antimonselite (antimony triselenide), O interstitial, with the pure elements as reservoirs by r2SCAN+rVV10 with HSE06 band edges (remark: a lower state may be missing; not checked against measurements) => defect formation energy E^f for a mid-gap Fermi level -1.05 eV, equilibrium charge state for a mid-gap Fermi level -2 e
ordered Mg<sub>0.125</sub>Zn<sub>0.875</sub>Se (No. 216), As-on-Mg substitution, an ordered alloy, with the pure elements as reservoirs by rev-vdW-DF2 with HSE06 band edges (remark: not checked against measurements) => defect formation energy E^f for a mid-gap Fermi level 3.48 eV, equilibrium charge state for a mid-gap Fermi level 1 e
Si2CN4 (Aea2), Re on Si's site, with the pure elements as reservoirs by r2SCAN with HSE06 band edges (remark: not checked against measurements) => defect formation energy E^f for a mid-gap Fermi level 5.98 eV, equilibrium charge state for a mid-gap Fermi level 0.00 e
GaAl3P4 (P-43m), Te on P's site, an ordered alloy, with the pure elements as reservoirs by HSE06 (remark: not checked against measurements) => defect formation energy E^f for a mid-gap Fermi level 0.62 eV, equilibrium charge state for a mid-gap Fermi level 1 e, ΔE<sub>f</sub>(q = +1) with the Fermi energy at the VBM -0.54 eV
rhombohedral molybdenum disulphide, Ag interstitial, with the pure elements as reservoirs by rev-vdW-DF2 with HSE06 band edges (remark: a lower state may be missing; not checked against measurements) => defect formation energy E^f for a mid-gap Fermi level 1.92 eV, equilibrium charge state for a mid-gap Fermi level 1 e
Cu2O (Pn-3m), Rh on Cu's site, with the pure elements as reservoirs by rev-vdW-DF2 with HSE06 band edges (remark: not checked against measurements) => defect formation energy E^f for a mid-gap Fermi level 1.44 eV, equilibrium charge state for a mid-gap Fermi level 0.00 e
magnesium aluminate spinel, Pb-on-Al substitution, with the pure elements as reservoirs by r2SCAN with HSE06 band edges (remark: not checked against measurements) => defect formation energy E^f for a mid-gap Fermi level 8.31 eV, equilibrium charge state for a mid-gap Fermi level 1 e
hafnon (hafnium silicate), Mn interstitial, in the growth that favours it most, with chemical potentials relative to the elements of -0.03 eV for Mn by r2SCAN with HSE06 band edges (remark: a lower state may be missing; not checked against measurements) => defect formation energy E^f for a mid-gap Fermi level 3.10 eV
orthorhombic PZO, P interstitial, with the pure elements as reservoirs by r2SCAN with HSE06 band edges (remark: a lower state may be missing; an unsure finite-size correction; not checked against measurements) => defect formation energy E^f for a mid-gap Fermi level 1.17 eV, equilibrium charge state for a mid-gap Fermi level 5 e
wurtzite CdSe (P63mc), I on Se's site, with the pure elements as reservoirs by r2SCAN+rVV10 with HSE06 band edges (remark: not converged with the cell's size; not checked against measurements) => defect formation energy E^f for a mid-gap Fermi level 0.07 eV, equilibrium charge state for a mid-gap Fermi level 1 e
InAl3As4 (P-43m), Pt on In's site, an ordered alloy, with the pure elements as reservoirs by HSE06 (remark: a hybrid suits this metal reservoir poorly; not checked against measurements) => defect formation energy E^f for a mid-gap Fermi level 1.86 eV, equilibrium charge state for a mid-gap Fermi level 0.00 e, ΔE<sub>f</sub>(q = +1) with the Fermi energy at the VBM 1.37 eV, ΔE<sub>f</sub>(q = 0) with the Fermi energy at the VBM 1.86 eV, ΔE<sub>f</sub>(q = -1) with the Fermi energy at the VBM 2.96 eV, ΔE<sub>f</sub>(q = -2) with the Fermi energy at the VBM 4.55 eV
tetragonal BTO (No. 99), C-on-O substitution, on the 2c site with 2 Ti neighbours at a mean 1.99 Å, with the pure elements as reservoirs by r2SCAN with HSE06 band edges (remark: the perfect host is probably unstable at 0 K; an unsure finite-size correction; not checked against measurements) => defect formation energy E^f for a mid-gap Fermi level 3.41 eV, equilibrium charge state for a mid-gap Fermi level 6 e
cubic gallium antimonide, K-on-Ga substitution, with the pure elements as reservoirs by r2SCAN+rVV10 with HSE06 band edges (remark: an unsure finite-size correction; not converged with the cell's size; not checked against measurements) => defect formation energy E^f for a mid-gap Fermi level 2.21 eV, equilibrium charge state for a mid-gap Fermi level -1 e
ordered Mg<sub>0.5</sub>Zn<sub>0.5</sub>Se (No. 115), Cu-on-Zn substitution, an ordered alloy, with the pure elements as reservoirs by HSE06 (remark: not checked against measurements) => defect formation energy E^f for a mid-gap Fermi level 1.54 eV, equilibrium charge state for a mid-gap Fermi level -1 e, ΔE<sub>f</sub>(q = +1) with the Fermi energy at the VBM 1.97 eV, ΔE<sub>f</sub>(q = 0) with the Fermi energy at the VBM 2.00 eV, ΔE<sub>f</sub>(q = -1) with the Fermi energy at the VBM 3.01 eV
Al2SbAs (P-4m2), Ba on Al's site, an ordered alloy, with the pure elements as reservoirs by rev-vdW-DF2 with HSE06 band edges (remark: not converged with the cell's size; not checked against measurements) => defect formation energy E^f for a mid-gap Fermi level 1.16 eV, equilibrium charge state for a mid-gap Fermi level -1 e
ordered Mg<sub>0.25</sub>Zn<sub>0.75</sub>Se (No. 215), Cd-on-Zn substitution, an ordered alloy, with the pure elements as reservoirs by rev-vdW-DF2 with HSE06 band edges (remark: not checked against measurements) => defect formation energy E^f for a mid-gap Fermi level 0.31 eV, equilibrium charge state for a mid-gap Fermi level 0.00 e
zincblende cadmium telluride (No. 216), Au interstitial, with the pure elements as reservoirs by HSE06 (remark: a lower state may be missing; not checked against measurements) => defect formation energy E^f for a mid-gap Fermi level 1.03 eV, equilibrium charge state for a mid-gap Fermi level 1 e, ΔE<sub>f</sub>(q = +1) with the Fermi energy at the VBM 0.25 eV
GaAlSb2 (P-4m2), As on Ga's site, an ordered alloy, with the pure elements as reservoirs by HSE06 (remark: not checked against measurements) => defect formation energy E^f for a mid-gap Fermi level 1.82 eV, equilibrium charge state for a mid-gap Fermi level 0.00 e, ΔE<sub>f</sub>(q = +2) with the Fermi energy at the VBM 1.16 eV, ΔE<sub>f</sub>(q = +1) with the Fermi energy at the VBM 1.31 eV, ΔE<sub>f</sub>(q = 0) with the Fermi energy at the VBM 1.82 eV
luzonite Ga<sub>0.75</sub>Al<sub>0.25</sub>As, Sn-on-Ga substitution, an ordered alloy, with the pure elements as reservoirs by rev-vdW-DF2 with HSE06 band edges (remark: not checked against measurements) => defect formation energy E^f for a mid-gap Fermi level 1.01 eV, equilibrium charge state for a mid-gap Fermi level 1 e
MgZnO2 (Pmc21), Hf on Mg's site, an ordered alloy, with the pure elements as reservoirs by HSE06 (remark: a hybrid suits this metal reservoir poorly; not checked against measurements) => defect formation energy E^f for a mid-gap Fermi level -2.79 eV, equilibrium charge state for a mid-gap Fermi level 2 e, ΔE<sub>f</sub>(q = +2) with the Fermi energy at the VBM -6.65 eV
A-type lanthana, Mg-on-La substitution, with the pure elements as reservoirs by r2SCAN with HSE06 band edges (remark: not checked against measurements) => defect formation energy E^f for a mid-gap Fermi level 3.32 eV, equilibrium charge state for a mid-gap Fermi level -1 e
In3AlAs4 (P-43m), Au on In's site, an ordered alloy, with the pure elements as reservoirs by r2SCAN+rVV10 with HSE06 band edges (remark: not checked against measurements) => defect formation energy E^f for a mid-gap Fermi level 2.15 eV, equilibrium charge state for a mid-gap Fermi level 0.00 e
HfZrO4 (P-1), Cd on Hf's site, an ordered alloy, with the pure elements as reservoirs by r2SCAN with HSE06 band edges (remark: not checked against measurements) => defect formation energy E^f for a mid-gap Fermi level 8.27 eV, equilibrium charge state for a mid-gap Fermi level -2 e
galena (lead(II) sulfide), Ar interstitial, with the pure elements as reservoirs by r2SCAN+rVV10 with HSE06 band edges (remark: a lower state may be missing; not checked against measurements) => defect formation energy E^f for a mid-gap Fermi level 3.14 eV, equilibrium charge state for a mid-gap Fermi level 0.00 e